- B$_{6}$Mg$_{2}$Mn(001) (C2/m), 6.1-Å-thick slab: PBEsol surface energy 2.0 J/m2
- BrCl$_{4}$Na$_{4}$Tl(11-20) (R-3m), 8.1-Å-thick slab: PET-OMAD-S (machine-learned potential) surface energy 0.3 J/m2